PBEsol ΔSCF on r²SCAN+rVV10 geometries gives a Mg atom (bonded to 3 C, and to 3 Co of the surface) of intact adsorbed MgCp2 on pristine Co(0001) (coverage 1.19 per nm²) (remark: not checked against measurements; partly dissociated, with a bond stretched by over 18%; at best metastable, as a reacted form is lower) a core-level Mg 2p3/2 binding-energy shift (relative to Mg bonded to 10 C in gaseous MgCp2, after adding the adsorbate-free surface's work function) of -1.47 eV. HSE06 ΔSCF on r²SCAN+rVV10 geometries gives a surface Mg atom (bonded to 5 O, and to O of the adsorbate; 0.1 Å above the adsorbate-free surface's top heavy atom; one of 4 alike) beside intact adsorbed Si(OEt)4 on MgO(100) (clean surface) (coverage 0.71 per nm²) (remark: its lab check passed, but had no case like this) a core-level Mg 2p3/2 binding-energy shift (relative to the substrate's own line) of 0.66 eV.